Task: estimate the HSE06 hybrid DFT result for LaIrPtSi2 (space group P4/nmm).
Answer: enthalpy of formation -1.27 eV atom⁻¹